Relaxed structures from a DFT study of a Si vacancy near the interface of HfO2/SiO2 on Si(110)

They can include metastable forms and reference structures, such as a clean host or a free molecule. Learned potentials proposed many of the starting structures, and made any amorphous part.

A periodic cell (H4Hf34O130Si121, charge -2), relaxed in r2SCAN:
289
Lattice="10.8885 0 0 0 11.549 0 -0.6497 0.8591 35.8661" pbc="T T T"
Si 2.42 5.842 0.171
Si 6.771 3.943 0.347
Si 8.035 5.98 0.279
Si 1.193 7.895 0.318
Si 6.727 7.957 0.265
Si 2.56 9.85 0.251
Si 7.924 10.02 0.333
Si 6.511 0.358 0.508
Si 8.117 2.032 0.512
Si 2.603 2.119 0.462
Si 1.125 3.927 0.527
Si 1.243 0.211 0.567
Si 3.942 5.946 2.083
Si 5.32 7.892 2.19
Si 3.897 9.784 2.225
Si 5.368 4.049 2.276
Si 9.348 5.959 2.274
Si 10.738 7.897 2.282
Si 9.345 9.837 2.265
Si 5.196 0.189 2.384
Si 9.449 2.081 2.411
Si 3.941 2.161 2.373
Si 10.713 4.037 2.437
Si 10.784 0.154 2.467
Si 2.609 5.968 4.12
Si 6.653 0.167 4.229
Si 6.671 4.049 4.239
Si 8.019 5.975 4.216
Si 1.202 7.871 4.212
Si 6.631 7.876 4.173
Si 2.58 9.776 4.206
Si 8.012 9.791 4.211
Si 1.256 0.168 4.339
Si 2.557 2.14 4.275
Si 8.003 2.099 4.257
Si 1.219 4.072 4.306
Si 5.291 0.18 6.134
Si 3.933 5.958 6.106
Si 5.301 7.875 6.119
Si 3.946 9.793 6.137
Si 9.378 9.794 6.148
Si 10.744 0.175 6.219
Si 3.941 2.117 6.172
Si 9.38 2.107 6.182
Si 5.305 4.039 6.162
Si 10.733 4.049 6.221
Si 9.364 5.967 6.153
Si 10.754 7.869 6.156
Si 6.65 11.737 8.041
Si 2.573 2.109 8.093
Si 8.033 2.104 8.118
Si 1.21 4.029 8.149
Si 6.655 4.021 8.103
Si 2.597 5.935 8.08
Si 8 5.963 8.072
Si 1.24 7.877 8.071
Si 6.633 7.884 8.059
Si 2.587 9.803 8.074
Si 8.007 9.804 8.073
Si 1.223 11.718 8.129
Si 9.428 5.977 9.941
Si 5.252 11.734 9.923
Si 3.889 2.11 10.042
Si 9.404 2.059 10.047
Si 3.962 5.912 10.041
Si -0.138 7.917 9.973
Si 5.252 7.888 9.978
Si 3.889 9.823 10.048
Si 9.383 9.837 9.988
Si -0.172 4.028 10.078
Si 5.353 3.972 10.08
Si -0.097 11.721 10.065
Si 6.691 11.776 11.741
Si 8.055 5.918 11.812
Si 6.702 7.841 11.818
Si 2.349 2.063 11.876
Si 6.972 3.842 11.864
Si 2.531 5.966 11.945
Si 1.247 7.933 11.879
Si 8.006 9.818 11.908
Si 2.464 9.958 11.977
Si 8.301 1.866 12.114
Si 1.13 4.055 12.067
Si 0.925 11.753 12.186
Si 5.229 0.432 13.534
Si 5.417 4.064 13.52
Si 3.866 2.315 13.575
Si 4.046 5.95 13.744
Si -0.176 7.936 13.724
Si 5.282 7.96 13.663
Si 4.093 9.957 13.704
Si 9.304 5.993 13.771
Si 9.344 9.955 13.897
Si -0.203 4.062 14.104
O 10.18 2.552 14.439
Si 9.69 0.942 14.489
H 6.069 0.739 14.701
H 8.338 6.141 14.903
O 3.304 2.74 15.12
O 0.759 7.754 15.118
O 6.127 8.13 15.068
O 5.639 3.944 15.211
O 8.489 9.276 15.175
O 3.494 5.44 15.257
O 3.776 9.859 15.328
O 8.361 1.057 15.545
O 0.476 4.526 15.57
Si 4.104 4.007 15.811
Si 7.069 9.115 15.911
O 0.093 10.064 16.07
O 6.537 10.638 16.14
Si 0.54 11.631 16.175
Si 0.765 8.652 16.441
O 2.194 11.531 16.47
Si 3.125 10.213 16.733
Si 7.467 11.865 16.668
Si 0.057 4.5 17.106
O 2.208 8.915 17.106
O 4.029 3.909 17.421
O 9.544 5.282 17.42
O 7.128 8.425 17.366
O 6.507 1.324 17.543
O -0.104 8.018 17.634
O -0.173 2.991 17.657
O 8.505 11.217 17.73
O 0.137 11.962 17.826
O 1.196 5.198 18.032
O 4.165 10.276 18
Si 0.46 1.834 18.554
Si 8.716 5.729 18.706
O 7.123 5.856 18.659
O 1.974 2.155 19.046
Si 6.542 1.79 19.095
O 9.024 7.308 19.178
Hf 6.896 7.957 19.197
Si 10.505 8.022 19.198
O 7.296 3.186 19.282
Hf 3.68 3.702 19.326
Si 4.179 9.674 19.519
Hf 9.306 11.217 19.462
Si 1.304 5.569 19.619
O 4.784 8.093 19.584
O 5.029 2.051 19.761
O 2.889 5.636 19.892
O 7.783 9.602 19.925
O 7.38 0.689 19.991
O -0.272 1.413 19.985
O 0.625 7.009 19.953
O 10.436 9.46 19.954
O 9.043 4.948 20.096
O 2.718 9.871 20.171
O 5.043 4.788 20.421
O 0.631 4.376 20.474
O 5.253 10.37 20.508
Hf 7.013 4.569 20.679
O 6.648 6.724 20.997
Hf 1.626 1.538 21.145
O 3.037 2.994 21.147
Hf 4.434 6.666 21.301
Hf 6.948 10.782 21.487
O 9.062 11.267 21.533
Hf 10.108 4.636 21.914
O 3.182 12.07 21.896
Hf 4.623 2.095 21.972
O 6.402 3.084 22.041
O 3.065 7.983 21.991
O 0.735 11.255 22.003
O 9.508 7.461 22.058
Hf 2.465 10.028 22.143
Hf 9.95 9.432 22.213
O 8.089 5.043 22.505
O 7.765 9.229 22.616
O 5.7 11.997 22.616
O 9.434 2.878 22.706
O 3.424 5.6 22.75
Hf 7.702 7.138 22.795
O 1.003 2.257 22.871
O 0.923 8.796 22.935
O 0.512 5.586 22.963
O 5.582 7.432 23.074
Hf 10.134 0.887 23.213
Hf 1.785 7.006 23.423
O 3.769 2.914 23.722
Hf 7.579 2.919 23.733
O 3.796 10.017 23.745
O 8.241 0.982 23.906
O 9.797 10.496 23.889
O 5.988 4.71 24.426
Hf 4.019 4.856 24.488
Hf 4.985 11.672 24.544
Hf 4.884 8.494 24.599
Hf 1.928 2.305 24.743
O 8.329 6.752 24.74
O 6.281 10.123 24.663
O 6.044 1.891 24.778
O 3.324 7.127 24.817
O 0.21 1.133 25
O 2.086 4.295 25.249
O 3.149 0.771 25.252
O 0.681 6.818 25.352
Hf 8.282 10.549 25.382
O 7.957 3.53 25.635
Hf 7.152 5.458 25.995
O 5.866 7.095 25.993
O 9.728 9.233 26.001
Hf 9.796 7.353 26.104
O 8.88 12.031 26.478
O 3.897 5.423 26.634
O 4.5 9.245 26.602
O 5.284 11.821 26.626
Hf 6.446 2.349 26.722
Hf 1.755 5.683 26.777
O 1.612 2.057 26.878
Hf -0.101 12.069 27.029
O 7.389 9.833 27.069
O 4.404 2.569 27.181
O 8.582 6.146 27.317
Hf 3.268 0.795 27.396
O 6.231 4.286 27.387
Hf 4.46 7.348 27.45
O 1.744 10.841 27.364
O 0.147 4.675 27.55
O 2.445 7.55 27.594
Hf 5.738 10.207 27.898
O -0.131 7.426 27.979
Hf 1.12 9.045 28.248
Hf 4.4 4.191 28.402
O 6.829 1.67 28.51
O -0.426 1.762 28.466
O 2.46 4.562 28.459
O -0.499 10.456 28.463
Hf 1.044 3.046 28.69
O 5.366 8.506 28.932
Hf 9.778 5.682 28.959
O 4.901 6.066 29.021
O 4.309 11.445 29.007
O 2.634 1.833 29.259
O 8.04 11.306 29.639
O 8.259 4.631 29.715
Si 9.503 10.641 29.817
Si 7.317 1.174 29.954
O 0.198 4.349 30.115
O 1.737 8.971 30.06
O 4.688 3.303 30.296
O 9.19 9.174 30.317
Hf 4.11 1.147 30.583
O 8.354 2.201 30.621
O 9.752 6.748 30.632
Hf 5.359 7.221 30.627
O 6.039 0.926 30.905
O -0.475 11.476 30.854
O 7.228 7.524 31.035
Si 8.179 3.752 31.061
Si 8.788 7.899 31.199
O 3.992 8.406 31.36
Si 2.396 8.485 31.477
O 0.426 2.31 31.604
Si 0.061 3.898 31.686
Si 5.192 4.045 31.703
O 4.825 5.594 31.7
O 6.792 3.908 31.866
O 1.807 7.03 31.876
Si -0.22 0.894 32.109
O 9.399 4.092 32.097
O 3.299 11.76 32.103
O 1.123 4.649 32.639
O 9.001 8.336 32.741
O 1.987 9.503 32.651
O 4.429 3.089 32.794
O 9.291 1.112 32.918
Si 2.285 11.019 33.129
O 0.869 11.786 33.085
Si 1.301 6.191 33.157
O -0.176 6.616 33.621
Si 9.593 7.673 34.073
Si 4.369 3.04 34.432
O 2.284 6.409 34.443
Si 8.977 1.142 34.5
O 2.756 10.935 34.684
O 8.154 2.484 34.904
O 2.824 3.043 34.907
O 5.131 4.392 34.929
O 8.436 6.875 34.867
H 5.178 8.788 34.935
O 8.195 11.316 34.88
O 5.061 1.671 34.968
O -0.605 8.823 34.976
O -0.492 1.243 35.223
H -0.461 4.615 35.244

A periodic cell (H4Hf34O130Si121, charge -4), relaxed in r2SCAN:
289
Lattice="10.8885 0 0 0 11.549 0 -0.6497 0.8591 35.8661" pbc="T T T"
Si 2.36 5.881 0.212
Si 7.978 6.037 0.321
Si 6.667 8.012 0.32
Si 2.508 9.897 0.286
Si 6.72 3.999 0.397
Si 1.14 7.942 0.354
Si 7.862 10.076 0.389
Si 2.547 2.165 0.513
Si 1.193 0.254 0.627
Si 6.452 0.418 0.564
Si 8.064 2.084 0.564
Si 1.064 3.97 0.58
Si 3.88 5.989 2.127
Si 5.26 7.937 2.24
Si 5.314 4.093 2.324
Si 9.289 6.009 2.317
Si 10.686 7.945 2.322
Si 3.834 9.831 2.275
Si 9.286 9.885 2.318
Si 5.137 0.236 2.443
Si 3.877 2.206 2.433
Si 10.735 0.196 2.537
Si 9.393 2.122 2.464
Si 10.653 4.081 2.49
Si 2.54 6.005 4.157
Si 6.571 7.918 4.219
Si 6.59 0.202 4.294
Si 7.941 2.13 4.302
Si 2.49 2.171 4.336
Si 6.613 4.084 4.285
Si 7.956 6.015 4.259
Si 1.141 7.913 4.257
Si 2.516 9.82 4.264
Si 7.954 9.83 4.265
Si 1.188 0.205 4.43
Si 1.155 4.107 4.361
Si 3.867 5.99 6.136
Si 5.232 0.205 6.212
Si 3.872 2.135 6.237
Si 9.315 2.127 6.225
Si 5.232 4.063 6.197
Si 9.296 6 6.2
Si 5.229 7.911 6.155
Si 10.689 7.905 6.203
Si 3.869 9.831 6.21
Si 9.306 9.828 6.214
Si 10.685 0.199 6.337
Si 10.665 4.071 6.273
Si 6.572 0.204 8.144
Si 7.955 2.124 8.143
Si 6.584 4.039 8.126
Si 2.522 5.955 8.097
Si 7.916 5.993 8.11
Si 1.184 7.909 8.114
Si 6.545 7.923 8.098
Si 7.941 9.824 8.143
Si 2.513 2.098 8.167
Si 1.168 4.035 8.182
Si 2.515 9.847 8.165
Si 1.121 11.741 8.308
Si 9.399 5.987 9.934
Si 9.39 2.078 10.013
Si 3.894 5.919 10.034
Si 5.138 7.915 9.998
Si 10.7 7.938 10.015
Si 9.339 9.871 10.047
Si 3.789 2.097 10.147
Si 5.246 3.98 10.073
Si 10.693 4.051 10.107
Si 5.202 11.741 10.071
Si 3.761 9.87 10.186
Si -0.15 11.74 10.333
Si 6.689 7.835 11.727
Si 6.845 3.974 11.843
Si 8.063 5.949 11.812
Si 1.23 7.879 11.893
Si 6.651 11.727 11.928
Si 8.116 2.011 11.959
Si 2.232 2.079 11.988
Si 2.536 5.968 11.963
Si 8.006 9.758 11.981
Si 1.065 4.096 12.13
Si 2.286 9.978 12.157
Si 0.72 0.317 12.829
Si 3.808 2.369 13.631
Si 5.363 4.11 13.557
Si 5.412 8.001 13.615
Si 5.116 0.431 13.68
Si -0.143 7.718 13.737
Si 4.075 9.879 13.7
Si 9.635 1.691 13.774
Si 9.263 5.91 13.816
Si 4.068 6.036 13.764
Si 9.598 9.728 13.755
Si 10.497 3.929 14.104
O 1.5 0.423 14.405
H 8.266 6.106 14.909
O 6.439 8.33 14.859
H 5.819 0.633 14.959
O 8.779 1.092 15.119
O 3.278 2.833 15.171
O 5.613 4.032 15.238
O 0.771 7.725 15.161
O 8.891 9.238 15.242
O 3.47 5.542 15.259
O 3.926 9.495 15.323
O 0.316 4.167 15.623
Si 4.072 4.115 15.847
Si 7.399 9.161 15.846
Si 1.402 11.583 15.941
O 0.551 10.208 16.068
O 7.037 10.741 16.055
Si 8.013 0.453 16.416
Si 0.893 8.677 16.445
O 2.814 11.325 16.713
O 0.715 1.167 16.844
Si 3.458 9.844 16.8
O 2.36 8.69 17.149
Si -0.001 4.422 17.171
O 7.077 1.509 17.252
O 7.229 8.398 17.261
O 3.998 4.057 17.435
O 9.539 5.312 17.376
O 9.098 11.461 17.505
O -0.113 8.225 17.615
O -0.313 3.081 18.023
O 1.198 5.181 17.965
O 4.541 9.843 18.004
Si 0.654 1.825 18.295
O 7.159 5.818 18.595
Si 8.746 5.693 18.705
Si 6.755 1.782 18.834
O 2.079 2.233 18.989
O 9.072 7.274 19.139
Hf 6.929 7.872 19.093
O 5.185 2.012 19.197
Si -0.333 7.989 19.171
O 7.512 3.109 19.33
Hf 3.85 3.52 19.319
Hf 9.263 11.072 19.398
O 0.07 0.884 19.523
Si 1.394 5.504 19.562
O 4.825 7.829 19.583
Si 4.268 9.404 19.552
O 7.399 0.537 19.725
O 7.846 9.548 19.732
O 0.703 6.963 19.849
O 2.962 5.544 19.88
O 10.476 9.383 19.998
O 9.086 4.96 20.111
O 2.783 9.731 20.056
O 5.135 4.699 20.435
O 0.69 4.368 20.478
O 5.313 10.06 20.584
Hf 7.077 4.447 20.718
Hf 1.758 1.408 21.034
O 6.744 6.639 20.967
O 3.223 2.795 21.148
Hf 4.476 6.528 21.287
Hf 6.989 10.716 21.415
O 9.101 11.277 21.464
O 3.26 11.9 21.749
Hf 10.178 4.624 21.902
O 3.096 7.902 21.935
O 0.777 11.16 21.972
O 6.449 2.989 22.051
O 9.6 7.379 22.071
Hf 2.523 9.935 22.063
Hf 10.014 9.379 22.173
Hf 4.643 1.974 22.384
O 7.829 9.153 22.445
O 8.142 4.964 22.546
O 9.529 2.809 22.627
O 5.87 11.859 22.561
Hf 7.752 7.084 22.734
O 1.119 2.096 22.814
O 3.415 5.572 22.771
O 0.97 8.75 22.911
O 0.563 5.519 23.015
O 5.633 7.38 23.051
Hf 10.222 0.827 23.179
Hf 1.828 6.974 23.407
Hf 7.654 2.843 23.699
O 3.8 9.945 23.715
O 9.794 10.436 23.846
O 8.335 0.957 23.944
O 3.669 3.049 23.866
O 5.941 4.761 24.438
Hf 4.891 11.606 24.493
O 6.004 1.894 24.647
Hf 3.987 4.932 24.565
Hf 4.989 8.48 24.567
O 6.373 10.046 24.593
O 8.323 6.785 24.733
Hf 1.91 2.33 24.757
O 3.343 7.136 24.813
O 0.192 1.123 25.004
O 3.093 0.771 25.304
O 2.01 4.339 25.332
O 0.659 6.846 25.37
Hf 8.297 10.574 25.352
O 7.919 3.519 25.609
Hf 7.146 5.455 25.958
O 5.859 7.099 26.012
O 9.77 9.287 26.038
Hf 9.776 7.396 26.093
O 8.856 12.046 26.503
Hf 6.354 2.355 26.638
O 4.518 9.281 26.571
O 5.289 11.878 26.606
O 3.84 5.48 26.692
Hf 1.694 5.718 26.818
O 1.559 2.069 26.906
O 7.39 9.841 27.048
Hf -0.136 12.085 27.042
O 4.332 2.605 27.173
O 6.173 4.307 27.334
O 8.565 6.17 27.31
Hf 3.231 0.813 27.392
Hf 4.439 7.399 27.443
O 1.707 10.854 27.393
O 0.097 4.682 27.586
O 2.427 7.616 27.614
Hf 5.742 10.245 27.857
O -0.14 7.42 27.982
Hf 1.079 9.07 28.259
Hf 4.372 4.229 28.397
O -0.459 1.765 28.504
O 6.794 1.794 28.471
O 2.424 4.579 28.501
O 10.352 10.472 28.507
Hf 1.002 3.062 28.702
O 5.346 8.556 28.936
Hf 9.732 5.717 28.957
O 4.89 6.104 29.021
O 4.291 11.47 28.998
O 2.585 1.84 29.286
O 7.992 11.394 29.571
O 8.195 4.702 29.741
Si 9.425 10.688 29.821
Si 7.272 1.26 29.902
O 0.141 4.374 30.138
O 1.659 8.999 30.093
O 4.624 3.333 30.317
O 9.023 9.245 30.337
Hf 4.066 1.164 30.57
O 8.307 2.26 30.621
O 9.709 6.823 30.62
Hf 5.312 7.261 30.621
O 6.006 0.989 30.866
O 10.31 11.502 30.901
Si 8.119 3.807 31.074
O 7.17 7.526 31.104
Si 8.725 7.941 31.214
O 3.93 8.429 31.361
Si 2.337 8.519 31.498
O 0.357 2.343 31.644
Si -0.003 3.933 31.705
Si 5.129 4.085 31.715
O 4.763 5.634 31.7
O 6.731 3.946 31.883
O 1.741 7.072 31.923
Si -0.291 0.928 32.14
O 9.337 4.141 32.118
O 3.256 11.803 32.124
O 1.055 4.685 32.67
O 1.957 9.542 32.681
O 4.378 3.157 32.841
O 8.979 8.38 32.754
O 9.235 1.161 32.972
Si 2.237 11.064 33.148
O 0.811 11.815 33.102
Si 1.236 6.223 33.195
O -0.239 6.643 33.673
Si 9.54 7.72 34.1
Si 4.316 3.103 34.475
O 2.221 6.438 34.484
Si 8.924 1.188 34.553
O 2.696 10.991 34.713
O 8.366 6.947 34.896
O 8.131 11.368 34.931
O 5.003 1.733 35.021
O 8.11 2.535 34.959
O 2.772 3.103 34.96
O 5.078 4.452 34.981
H 5.118 8.845 34.99
O 10.234 8.867 35.007
O -0.548 1.27 35.285
H -0.526 4.655 35.301

A periodic cell (H4Hf34O130Si121, charge -4), relaxed in r2SCAN:
289
Lattice="10.8885 0 0 0 11.549 0 -0.6497 0.8591 35.8661" pbc="T T T"
Si 2.361 5.88 0.204
Si 7.978 6.029 0.307
Si 1.142 7.939 0.349
Si 6.668 8.005 0.303
Si 2.506 9.894 0.278
Si 6.719 3.993 0.385
Si 7.863 10.068 0.373
Si 6.452 0.409 0.543
Si 8.061 2.077 0.548
Si 2.545 2.161 0.497
Si 1.19 0.253 0.606
Si 1.065 3.968 0.563
Si 3.881 5.985 2.117
Si 5.261 7.931 2.223
Si 5.314 4.089 2.312
Si 9.289 6.002 2.302
Si 10.688 7.937 2.312
Si 3.835 9.825 2.259
Si 9.287 9.877 2.299
Si 5.135 0.23 2.417
Si 9.392 2.118 2.446
Si 3.878 2.204 2.412
Si 10.732 0.191 2.509
Si 10.654 4.077 2.472
Si 2.544 6 4.147
Si 7.955 6.009 4.24
Si 1.145 7.905 4.244
Si 6.573 7.912 4.2
Si 2.517 9.813 4.243
Si 7.954 9.824 4.244
Si 6.594 0.199 4.259
Si 7.94 2.129 4.284
Si 2.491 2.17 4.311
Si 1.155 4.105 4.343
Si 6.613 4.081 4.274
Si 1.192 0.201 4.391
Si 3.871 5.984 6.13
Si 5.238 7.905 6.141
Si 5.234 0.203 6.169
Si 3.877 2.137 6.208
Si 9.313 2.127 6.206
Si 5.241 4.061 6.196
Si 9.294 5.998 6.179
Si 10.69 7.896 6.186
Si 3.879 9.823 6.179
Si 9.312 9.826 6.186
Si 10.686 0.201 6.283
Si 10.662 4.071 6.252
Si 6.581 0.208 8.087
Si 2.501 2.107 8.124
Si 7.969 2.122 8.14
Si 6.599 4.041 8.131
Si 2.529 5.94 8.095
Si 7.928 5.995 8.099
Si 1.183 7.893 8.096
Si 6.558 7.925 8.083
Si 2.503 9.832 8.112
Si 7.951 9.831 8.119
Si 1.154 4.033 8.166
Si 1.124 11.734 8.233
Si 9.406 5.981 9.928
Si 9.417 2.045 10.006
Si 3.895 5.912 10.047
Si 5.133 7.904 9.973
Si 10.7 7.942 9.999
Si 9.355 9.884 10.02
Si 5.152 11.738 9.958
Si 3.809 2.125 10.08
Si 5.3 3.975 10.11
Si 10.699 4.04 10.11
Si 3.749 9.863 10.123
Si -0.08 11.734 10.274
Si 6.652 7.759 11.724
Si 8.084 5.908 11.815
Si 6.568 11.687 11.785
Si 6.935 3.88 11.902
Si 1.214 7.957 11.895
Si 7.899 9.722 11.874
Si 8.16 1.828 11.961
Si 2.339 2.219 11.959
Si 2.51 6.005 11.965
Si 2.337 10.018 12.116
Si 1.035 4.149 12.154
Si 0.993 0.443 12.757
Si 5.15 0.409 13.621
Si 5.424 4.107 13.585
Si 5.367 7.97 13.618
Si 9.503 0.83 13.726
Si 3.878 2.367 13.656
Si -0.198 7.904 13.725
Si 4.079 9.884 13.708
Si 4.055 6.003 13.753
Si 9.325 5.957 13.788
Si 9.306 9.857 13.778
Si 10.452 3.84 14.117
O 1.667 0.521 14.399
H 6.009 0.615 14.798
H 8.305 6.158 14.863
O 6.327 8.27 14.919
O 8.655 1.01 15.204
O 3.345 2.814 15.195
O 0.695 7.858 15.151
O 8.728 9.246 15.242
O 5.652 4.067 15.267
O 3.477 5.518 15.257
O 3.86 9.535 15.327
O 0.315 4.195 15.624
Si 4.109 4.115 15.869
Si 7.26 9.118 15.911
Si 1.455 11.682 15.926
O 0.545 10.331 15.993
O 6.88 10.682 16.179
Si 0.83 8.805 16.436
Si 7.889 11.936 16.498
O 0.724 1.238 16.828
Si 3.427 9.879 16.818
O 2.82 11.377 16.764
Si -0.005 4.44 17.166
O 2.285 8.766 17.159
O 6.973 1.462 17.326
O 7.173 8.327 17.306
O 9.545 5.346 17.393
O 4.03 4.054 17.459
O -0.198 8.386 17.605
O 9.012 11.407 17.553
O 10.554 3.113 18.041
O 1.208 5.186 17.959
O 4.513 9.826 18.016
Si 0.636 1.857 18.297
O 7.156 5.805 18.642
Si 8.747 5.701 18.725
Si 6.704 1.77 18.907
O 2.055 2.259 19.006
O 9.072 7.283 19.152
Hf 6.914 7.859 19.157
Si 10.534 8.038 19.154
O 5.145 2.011 19.309
Hf 3.822 3.548 19.348
O 7.485 3.099 19.355
Hf 9.248 11.079 19.442
O 0.051 0.893 19.509
Si 1.39 5.546 19.547
O 4.808 7.825 19.609
Si 4.251 9.399 19.569
O 7.373 0.536 19.793
O 0.723 7.025 19.777
O 7.83 9.545 19.768
O 2.957 5.566 19.884
O 10.458 9.4 20.035
O 9.074 4.961 20.13
O 2.768 9.729 20.073
O 0.674 4.442 20.487
O 5.119 4.71 20.469
O 5.299 10.054 20.602
Hf 7.068 4.454 20.729
Hf 1.741 1.411 21.038
O 6.733 6.645 20.998
O 3.178 2.821 21.172
Hf 4.465 6.537 21.317
Hf 6.971 10.709 21.45
O 9.083 11.277 21.503
O 3.248 11.909 21.738
Hf 10.17 4.647 21.921
O 3.084 7.911 21.959
O 0.764 11.167 21.98
O 6.435 2.998 22.071
O 9.593 7.365 22.088
Hf 2.51 9.943 22.078
Hf 10.004 9.376 22.201
Hf 4.625 1.989 22.367
O 7.83 9.146 22.483
O 9.522 2.821 22.637
O 8.13 4.966 22.564
O 5.85 11.872 22.572
O 1.107 2.098 22.822
O 3.401 5.579 22.791
Hf 7.746 7.08 22.766
O 0.959 8.755 22.932
O 0.556 5.523 23.048
O 5.624 7.387 23.072
Hf 10.212 0.836 23.194
Hf 1.819 6.98 23.435
Hf 7.648 2.856 23.712
O 3.791 9.96 23.726
O 3.669 3.056 23.869
O 9.796 10.447 23.869
O 8.326 0.968 23.957
O 5.941 4.768 24.456
Hf 4.887 11.627 24.499
Hf 3.985 4.934 24.58
Hf 4.976 8.494 24.582
O 6.36 10.062 24.601
O 6.005 1.9 24.669
Hf 1.905 2.339 24.761
O 8.325 6.776 24.753
O 3.34 7.145 24.835
O 0.187 1.137 25.015
O 3.085 0.783 25.31
O 2.011 4.346 25.343
O 0.66 6.858 25.389
Hf 8.288 10.583 25.364
O 7.917 3.526 25.625
Hf 7.142 5.458 25.981
O 5.86 7.109 26.023
O 9.748 9.283 26.047
Hf 9.773 7.395 26.114
O 8.855 12.053 26.513
O 4.51 9.288 26.581
O 5.274 11.883 26.615
Hf 6.355 2.358 26.654
O 3.843 5.483 26.702
Hf 1.695 5.724 26.831
O 1.557 2.08 26.915
O 7.38 9.859 27.06
Hf -0.137 12.096 27.05
O 4.331 2.614 27.181
O 8.559 6.177 27.332
Hf 3.228 0.823 27.4
O 6.177 4.307 27.357
O 1.707 10.863 27.399
Hf 4.438 7.404 27.452
O 0.095 4.691 27.595
O 2.426 7.62 27.625
Hf 5.731 10.256 27.869
O -0.142 7.428 28
Hf 1.082 9.077 28.266
Hf 4.37 4.235 28.407
O -0.461 1.773 28.513
O 6.79 1.773 28.48
O 2.422 4.589 28.514
O 10.351 10.478 28.503
Hf 1.002 3.069 28.71
O 5.341 8.563 28.944
Hf 9.733 5.72 28.973
O 4.891 6.11 29.029
O 4.285 11.478 29.008
O 2.586 1.852 29.295
O 7.995 11.388 29.595
O 8.195 4.705 29.754
Si 9.434 10.688 29.824
Si 7.272 1.254 29.915
O 0.14 4.376 30.147
O 1.667 9.009 30.097
O 4.636 3.339 30.317
O 9.049 9.239 30.335
Hf 4.067 1.171 30.579
O 8.306 2.262 30.624
O 9.713 6.818 30.64
Hf 5.315 7.267 30.627
O 6.005 0.988 30.88
O -0.559 11.502 30.895
Si 8.121 3.806 31.084
O 7.175 7.538 31.1
Si 8.73 7.944 31.219
O 3.935 8.435 31.37
Si 2.342 8.521 31.5
O 0.363 2.344 31.649
Si 0 3.932 31.713
Si 5.135 4.089 31.717
O 4.771 5.638 31.706
O 6.735 3.945 31.896
O 1.749 7.069 31.914
Si -0.284 0.925 32.138
O 9.34 4.135 32.129
O 3.256 11.8 32.125
O 1.059 4.686 32.673
O 1.955 9.537 32.686
O 4.373 3.152 32.829
O 8.976 8.39 32.758
O 9.233 1.152 32.956
Si 2.239 11.061 33.149
O 0.813 11.812 33.104
Si 1.242 6.226 33.189
O -0.232 6.652 33.664
Si 9.541 7.721 34.098
Si 8.922 1.185 34.537
Si 4.313 3.096 34.463
O 2.227 6.442 34.477
O 2.703 10.988 34.711
O 8.104 2.529 34.942
O 2.769 3.093 34.944
O 8.37 6.937 34.886
O 8.135 11.362 34.919
O 5.005 1.725 35.001
O 5.072 4.445 34.971
H 5.117 8.836 34.973
O 10.23 8.867 35.008
O -0.547 1.278 35.262
H -0.526 4.655 35.283
